MgZr2 [C2/m], (10-11) surface, 8.2 Å film / r2SCAN+SOC / calculated E_g: 0.00 eV
ordered MoS₀.₅Te₁.₂₅Se₀.₂₅ [Pm] / DD-r2SCANH / calculated E_g: 1.04 eV